Computed values

Cu Σ11(332) grain boundary by LDA (SIESTA, on a learned potential's structure, single-ζ) -> specific resistance 0.1719 fΩ m²
(10-14) grain boundary in ruthenium with interstitial oxygen at both site 1 and site 3 by LDA (SIESTA, unrelaxed, basis: double-ζ polarised, transmission mesh ang: 130) -> specific resistance 0.818 fΩ m²
a Σ3(111) grain boundary in Cu, second form, with O in hole 1, in a 12-fold cell by LDA (CP2K, unrelaxed, minimal basis, transmission mesh ang: 130) -> specific resistance 0.2231 fΩ m²
(10-12) grain boundary in Ru, second form, with S in hole 1 and O in hole 3 and S for its tight atom by r2SCAN (CP2K, on a learned potential's structure) -> specific resistance 0.7586 fΩ m²
Si-doped W Σ3(112) GB (substitution at the open site) by LDA (CP2K, unrelaxed, basis: double-ζ polarised) -> specific resistance 1.285 fΩ m²
Σ13(320) CSL boundary in W with solute B placed interstitially at site no. 1 by r2SCAN (our DFT code, on a learned potential's structure) -> specific resistance 1.271 fΩ m²
Σ13(510) CSL boundary in Cu with solute C placed interstitially at site no. 2 by LDA (CP2K, on a learned potential's structure, transmission mesh ang: 180) -> specific resistance 0.4002 fΩ m²
a Σ9(221) grain boundary in Cu with S in hole 1 and its tight atom taken out by LDA (SIESTA, on a learned potential's structure, single-ζ) -> specific resistance 0.8506 fΩ m²
Co Σ5(210) GB with a vacancy at its small-volume site by LDA (SIESTA, on a learned potential's structure, single-ζ) -> specific resistance 0.5465 fΩ m²
Mo Σ5(310) GB + O_i (site 1) + C_i (site 3) + C_Mo (tight site) by r2SCAN (CP2K, on a learned potential's structure, mesh ang: 28, transmission mesh ang: 130) -> specific resistance 2.434 fΩ m²
Σ3(112) GB of W with C_i at site 1 and Cl_W at the loose site (2× cell) by LDA (CP2K, on a learned potential's structure) -> specific resistance 1.518 fΩ m²
(10-11) GB in Ru modeled in a 8-fold cell with its tight site left vacant by LDA (SIESTA, unrelaxed, minimal basis) -> specific resistance 0.2767 fΩ m²